First-principles data

Crystal  Case  Functional  Remark  Harmonic vibrational wavenumber ν̃ [1/cm]  Anharmonicity-corrected wavenumber (Morse model) [1/cm]
amorphous SiO2 with 4.1 OH per nm²  band of the symmetric C-H stretch of CH3 bonded to C (mixed with the antisymmetric C-H stretch of CH2 bonded to C and N; one mode per cell) at the reacting site after the step (O)2Hf(NEtMe)2* + H2O → (O)2Hf(NEtMe)(OH)* + HNEtMe (earlier: Hf(NEtMe)4 binds at O-H and loses NEtMe as HNEtMe, then the grafted group loses NEtMe as HNEtMe to another O-H), 1.5 nm² cell  r²SCAN+rVV10  such values missed their lab check in r2SCAN+rVV10; one small patch, and a learned potential made the glass; the product may have lower forms  3022  2891